{"compound": "alpha-aluminium oxide", "space_group": "R-3c, no. 167", "system": "Rh replacing Al, charge +1, spin 1/2, about C1 symmetry, nucleus: Al with 6 O at 1.82 to 2.05 Å, 2.7 Å from the atom with the most spin", "method": "PBEsol on HSE06 geometries", "remark": "the isotropic part lacks core polarization", "a_iso(²⁷Al) [MHz]": 9.45, "²⁷Al dipolar hyperfine coupling b (A∥ = a_iso + 2b) [MHz]": 1.48}
{"compound": "wurtzite aluminum nitride", "system": "complex formed by Zn replacing Al and Li replacing Al, charge 0, spin 3/2, about Cs symmetry, nucleus: Al with 4 N at 1.86 to 1.89 Å, 3.82 Å from the atom with the most spin, mean of 2 alike", "method": "r²SCAN on HSE06 geometries", "remark": "the isotropic part lacks core polarization", "a_iso(²⁷Al) [MHz]": -8.69, "²⁷Al dipolar hyperfine coupling b (A∥ = a_iso + 2b) [MHz]": 0.32}